{"compound": "In2Ga2As3P", "space_group": "Pm, #6", "method": "DFT-PBE", "mass density [g/cm³]": 5.028, "average nearest-neighbor distance [angstrom]": 2.492, "lattice parameter a [angstrom]": 6.852, "lattice constant b [angstrom]": 4.163, "c [angstrom]": 7.234, "β (conventional cell) [°]": 90.10}
{"compound": "Au2AlGa3", "space_group": "Pn-3m, #224", "method": "DFT (r2SCAN)", "mass density [g/cm³]": 9.443, "average nearest-neighbor distance [angstrom]": 2.620, "lattice parameter a [angstrom]": 6.051, "mean Al–neighbor distance (4 nearest neighbors) [angstrom]": 2.620, "mean Ga–neighbor distance (4 nearest neighbors) [angstrom]": 2.620}
{"compound": "Nb2Al5Ga", "space_group": "C222", "method": "DFT-PBE", "mass density [g/cm³]": 5.081, "average nearest-neighbor distance [angstrom]": 2.712, "lattice parameter a [angstrom]": 5.434, "lattice constant b [angstrom]": 8.642, "c [angstrom]": 5.433, "mean Ga–neighbor distance (12 nearest neighbors) [angstrom]": 2.835}
{"compound": "WTeCr2O12", "space_group": "P4", "method": "DFT-PBEsol", "mass density [g/cm³]": 5.201, "average nearest-neighbor distance [angstrom]": 1.765, "lattice parameter a [angstrom]": 5.015, "c [angstrom]": 7.712, "mean Cr–neighbor distance (6 nearest neighbors) [angstrom]": 1.840}